Calculated properties

According to optB86b-vdW, Ca2Ir3PdGe4 (space group P-4m2) has a N(E) within ~0.4 eV of E_F of 0.529 states/eV per atom.

At the DFT-LDA level, the neutral Sn vacancy in Sc₃RhIn₃Sn₂ (space group P31m, no. 157) (27-atom supercell) shows a N(E) within ~0.4 eV of E_F of 0.520 states/eV per atom.

According to DFT-LDA, Cs₂NaVCl₆ (space group Fm3̄m, no. 225) has a N(E) within ~0.4 eV of E_F of 0.411 states/eV per atom, an electron spin polarization in an energy window around E_F of 100 % and a largest local spin magnetic moment μ_spin of 1.696 Bohr magnetons.

According to r2SCAN+D3(BJ), Bi substituting for Sn in HfTaSnSe6 (space group P3m1) (1 in 4) has a N(E) within ~0.4 eV of E_F of 0.284 states/eV per atom.

According to SG4, WMoRuIr (space group Pmmm) has a N(E) within ~0.4 eV of E_F of 0.786 states/eV per atom.

At the DFT (PBEsol) level, Fe substituting for Ni in Ni2As (space group Fm-3m) (1 in 16) shows a N(E) within ~0.4 eV of E_F of 0.769 states/eV per atom and a largest local spin magnetic moment μ_spin of 1.013 Bohr magnetons.

According to HSE06 hybrid DFT, the neutral In vacancy (site 2 of 2) in Ca₉In₃N₂ (space group P3̄m1, no. 164) (28-atom supercell) (remark: doubtful: the average over energy may be far from the value at the Fermi level itself, and can even change the other way) has a N(E) within ~0.4 eV of E_F of 0.557 states/eV per atom.

According to r2SCAN meta-GGA, Co4Hf2Si3Ge (space group Amm2) has a N(E) within ~0.4 eV of E_F of 0.505 states/eV per atom and an energy of mixing ΔE_mix (reference states: Co₂HfSi₂ and Co₂HfGe₂, both in space group I4/mmm) of 0.808 meV per atom.

According to HSE06 hybrid DFT, Sr-site Ir in infinite-layer SrCuO₂ (1 out of 8) has a N(E) within ~0.4 eV of E_F of 0.125 states/eV per atom.

At the r2SCAN meta-GGA level, L12 TiPt3 (space group Pm-3m) shows a N(E) within ~0.4 eV of E_F of 0.672 states/eV per atom.

According to vdW-DF-C09, Fe-site Ru in Zr₂Nb₃Fe (space group R3̄m, no. 166) (1 out of 4) has a N(E) within ~0.4 eV of E_F of 0.944 states/eV per atom.

According to r2SCAN+SOC, Pt₃In (space group C2/m, no. 12) has a N(E) within ~0.4 eV of E_F of 0.581 states/eV per atom.